Computed values

DFT-r2SCAN run on Ni6InGaN (nickel indium gallium nitride) (P42/mmc, No. 131) finished: ρ_calc = 8.985 g/cc, mean nearest-neighbor separation = 2.037 angstrom, lattice parameter a = 5.281 angstrom, lattice parameter c = 7.300 angstrom
DFT-PBEsol run on Zr-Pt compound ZrPt3 (I4/mmm, No. 139) finished: C13 = 193.4 GPa, C33 = 353.8 GPa, C44 = 124.6 GPa, Poisson's ratio from the Hill-averaged bulk and shear moduli = 0.311, longitudinal sound velocity v_l (polycrystalline) = 4.703 km/s, transverse elastic wave velocity in the polycrystal = 2.464 km/s
MACE-MPA-0+D3(BJ) (machine-learned potential) run on C2N2Se (Cmce), at 2 GPa (remark: doubtful: it relaxed to a cell whose proportions differ from the given one's by over 8%) finished: wavenumber of the lowest-lying optical phonon at the Brillouin zone centre (negative if imaginary) = -43.14 cm^-1
PET-OMat-S (machine-learned potential) run on Ir-Fe compound Ir3Fe (Cmcm, No. 63) finished: volume per atom = 13.9 Å3/atom
DFT-HSE06 run on hexagonal strontium nickelate (P63/mmc, No. 194), +2.4% biaxial strain in the (11-20) plane finished: volume per atom = 12.3 Å3/atom
DFT-PBEsol run on Mn-Fe-Ga compound MnFe2Ga (P4/mmm, No. 123) (remark: not the ground state) finished: volume per atom = 11.8 Å3/atom
DFT-HSE06 run on Sr-Pb-Bi compound SrPbBi2 (P4/mmm, No. 123) finished: bulk modulus K = 42 GPa
DFT-PBEsol run on BaMn2F6 (P-31m), on the lattice of PbMn2F6 finished: net magnetization = 1.11 μB/atom
SevenNet-0 (machine-learned potential) run on Pt2AgCu4 (R3m) finished: polycrystalline shear modulus in the Voigt-Reuss-Hill approximation = 41.93 GPa, VRH Young's modulus = 115.6 GPa, C11 = 261.2 GPa, C12 = 154.3 GPa, C13 = 102.5 GPa, C33 = 209.9 GPa
SevenNet-0 (machine-learned potential) run on SrBiPO6 (P312, No. 149) finished: C44 = 36.88 GPa, Poisson's ratio from the Hill-averaged bulk and shear moduli = 0.319, longitudinal sound velocity v_l (polycrystalline) = 4.985 km/s, transverse elastic wave velocity in the polycrystal = 2.571 km/s, elastic Debye temperature θ_D = 356.5 K
HSEsol run on copper thiochromite (P2/m, No. 10) finished: highest spin magnetic moment among all atomic sites = 3.032 μ_B
DFT-r2SCAN run on Ca3ScNSb2 (Immm, No. 71) finished: ρ_calc = 4.113 g/cc, mean nearest-neighbor separation = 2.617 angstrom, lattice parameter a = 4.514 angstrom, b lattice parameter = 4.721 angstrom, lattice parameter c = 16.02 angstrom, average Sc-site bond length (2 nearest neighbors) = 2.257 angstrom
SCAN run on HfMoSi (hafnium molybdenum silicide) (Pnma, No. 62) finished: DOS near E_F (about ±0.4 eV) = 0.405 states/eV per atom
HSE06+D3(BJ) run on C8H4Cl2N2 (C2/c) finished: electron band mass = 3.36 m0
BEEF-vdW run on ThCuSbO (P4/nmm, No. 129) (remark: doubtful: it includes the strain energy of another functional's geometry) finished: E_form = -1.75 eV/atom
GFN1-xTB (tight binding) run on IrNi2Si4 (iridium nickel silicide) (R-3m, No. 166) finished: polycrystalline shear modulus in the Voigt-Reuss-Hill approximation = 34.38 GPa, VRH Young's modulus = 90.55 GPa, C11 = 139.6 GPa, C12 = 68.09 GPa, C13 = 47.19 GPa, C33 = 139.0 GPa
GFN1-xTB (tight binding) run on SnGe4Si7 (Cm, No. 8) (remark: without LO-TO splitting) finished: highest Γ-point phonon frequency = 449 cm^-1
DFT-r2SCAN run on Ir-In compound IrIn4 (Im-3m, No. 229), on the lattice of FeIn4 finished: bulk modulus K = 125 GPa
DFT-r2SCAN run on RbPbAs (rubidium lead arsenide) (P63mc, No. 186) finished: harmonic average of the effective mass of holes over crystal directions = 0.415 m0
DFT-PBEsol run on Ni-Pd-In compound NiPd4In (Cmmm, No. 65), at 3 GPa finished: DOS near E_F (about ±0.2 eV) = 0.935 states/eV per atom, spin polarization around the Fermi energy = -35.75 %, highest spin magnetic moment among all atomic sites = 0.409 μ_B
DFT-PBEsol run on AlB2-type PuB2 (P6/mmm), +2% uniaxial strain along [0001] (remark: not the ground state) finished: lattice parameter a = 3.096 angstrom, lattice parameter c = 4.020 angstrom, ρ_calc = 13.22 g/cc, mean nearest-neighbor separation = 2.088 angstrom, smallest first-neighbour distance of plutonium = 2.690 angstrom, first-shell Pu bond distance (max.) = 2.690 angstrom; vs experiment: unstrained PuB2 (AlB2 type, P6/mmm): a = 3.18 Å; unstrained PuB2 (hexagonal, P6/mmm): density = 12.67 g/cm³ (theoretical density)
DFT-HSE06 run on Cd5HgSTe5 (Pmm2) finished: volume per atom = 33.5 Å3/atom
MS1 run on Cd2OSe (P4/nmm, No. 129) finished: DOS near E_F (about ±0.2 eV) = 0.173 states/eV per atom
MGGAC run on CaPdO3 (calcium palladium oxide) (P63mc, No. 186) (remark: doubtful) finished: electron band mass = 3.26 m0
DFT-PBEsol run on V-Co compound VCo2 (Immm, No. 71) finished: DOS near E_F (about ±0.2 eV) = 1.405 states/eV per atom, average v_F = 2.420 10⁵ m/s, spin polarization around the Fermi energy = -36.42 %, polycrystalline shear modulus in the Voigt-Reuss-Hill approximation = 94.78 GPa, VRH Young's modulus = 251.3 GPa, highest spin magnetic moment among all atomic sites = 0.808 μ_B
BEEF-vdW run on Li-Sc-Ni compound LiSc2Ni (P4/mmm, No. 123) finished: volume per atom = 18.7 Å3/atom
vdW-DF2 run on Pt4S3SeTe4 (P3m1, No. 156) finished: volume per atom = 25.8 Å3/atom
DFT-HSE06 run on Cr-Al compound CrAl4 (I4/m, No. 87), spins alternating (001) planes (remark: doubtful: it includes the strain energy of another functional's geometry) finished: ΔE vs. ferromagnetic start = -504.4 meV per Cr atom
MACE-MPA-0 (machine-learned potential) run on Ga2SiO5 (Pnma), at 9 GPa finished: volume per atom = 11.0 Å3/atom
DFT-r2SCAN run on CuAgPO3 (Pc, No. 7) finished: bulk modulus K = 33 GPa
DFT-r2SCAN run on Ti-Ru-Ni-Ag compound Ti2RuNi2Ag5 (P4/mmm, No. 123) finished: E_form = 0.29 eV/atom
r²SCAN+D3(BJ) run on C28H12F4N4O2S2 (P-1, No. 2) finished: wavenumber of the lowest-lying optical phonon at the Brillouin zone centre (negative if imaginary) = 48.50 cm^-1